Compound  Symmetry  System  Theory  Remark  Result
Al3 O4  P2$_1$/m  -  r2SCAN+rVV10  -  V/N 10.1 A^3/atom
Al3 La1 Te6  P4/ncc  -  HSE06  -  calculated band gap 1.94 eV
Cs1 Sc9 Te12  Cm  -  r2SCAN+rVV10  the magnetic order is undecided  maximum local moment m$_{max}$ 0.17 μB; J$_s$ 0.02 T; absolute spin polarisation at the Fermi level 5 %
Mg3 Mo8 O33 Zn5  Pm  -  r2SCAN  -  crystal density 4.36 g/cm^3; energy above the convex hull of competing phases 40 meV atom⁻¹; cohesive energy (E$_{coh}$) 5.18 eV per atom
Li2Ga2W3TeO16  P2  -  r2SCAN  -  V/N 10.6 A^3/atom
Cu1 N12 Na11 O12 Si12  P1  -  r2SCAN+rVV10  -  magnetization M 0.00 μB per atom
Rb2In2Te3Se  Fmm2  -  HSE06  -  calculated direct gap E$_g$^dir 2.48 eV; calculated E$_{gap}$ with SO coupling 1.90 eV
Co1 Si1 Ti1  Pnma  (101)-oriented surface  RPBE  -  adsorption energy of intact N$_2$ (RPBE) -0.71 eV